Calculated properties

DFT-HSE06 gives trigonal Lu2O2Te [P-3m1, trigonal] (+1% biaxial strain in the (10-10) plane) a lowest optical phonon at the zone centre (negative if imaginary) of 96.54 cm⁻¹. DFT-PBEsol predicts that monoclinic B2BaMgS6Sr [Cm, monoclinic] has a volume of 21.2 Å³ per atom. DFT-PBEsol predicts that tetragonal AsMg4P2Rb [P4/mmm, tetragonal] (+1.2% uniaxial strain along [100]) (remark: without LO-TO splitting) has a highest zone-center phonon of 347 cm⁻¹. DFT (LDA) predicts that tetragonal GaLiS4Zn2 [I-42m, tetragonal] has a hole mass (harmonic mean over directions) of 0.505 m_e.